DFT results

MgCd7Se3Te5 (space group Cm) | PET-OMAD-S (machine-learned potential) | incompressibility 43 GPa
AgCdN (space group P-6m2) | GGA-PBEsol | incompressibility 93 GPa
ordered Cd0.25Zn0.75S (space group P-43m) | PET-MAD-S 1.6 (machine-learned potential) | incompressibility 70 GPa
zinc-blende tin carbide | PET-OMat-S (machine-learned potential) | incompressibility 119 GPa